With r²SCAN, we obtain for As1 Au1 N2 V4 [P$\bar{6}$m2, #187] a volume of 11.9 Å³ per atom.

With GGA-PBEsol, we obtain for Nb1 Ta3 V1 [C2/m, #12] a volume of 16.7 Å³ per atom.

Calculations on Mn6 Pd1 Rh5 [Cmmm, #65] with r²SCAN yield a volume of 14.1 Å³ per atom.

With PET-OMat-S (machine-learned potential), we obtain for Ag1 Al2 Mg1 Sr1 [Imm2, #44] a volume of 23.7 Å³ per atom.

With r²SCAN, we obtain for Hf2 Mg1 Sb8 Sr3 Zr2 [C2/m, #12] a volume of 29.3 Å³ per atom.

With r²SCAN, we obtain for Zn4SeTeS2 [Cm] a volume of 22.3 Å³ per atom.

With AM05, we obtain for Cs1 K2 Pt2 Rb1 Te4 [C2, #5] a volume of 34.8 Å³ per atom.

With GGA-PBEsol, we obtain for Ir1 Np1 Sn1 [P$\bar{6}$2m, #189] a volume of 20.4 Å³ per atom.

With r²SCAN, we obtain for K2 S1 Sb2 Se1 Te2 [P1, #1] a volume of 36.6 Å³ per atom.

Calculations on As2 H3 K3 Na3 P1 [R3, #146] with HSE yield a volume of 24.4 Å³ per atom.

Calculations on MgCdSn2F12 [I4/mmm] with GAM yield a volume of 18.5 Å³ per atom.

With r²SCAN, we obtain for Cd1 Hg5 S3 Se3 [Cm, #8] a volume of 27.8 Å³ per atom.